## Sn on In's site near the interface of amorphous Al2O3 on amorphous In3GaZn2O8, 2.4 Å into the amorphous In3GaZn2O8 from interface 1, at a site bonded to 5 O
DFT (r2SCAN) results
remark: one site in one model; shallow levels aren't counted
lowest-formation-energy charge state across the whole amorphous In3GaZn2O8 band gap: 1 e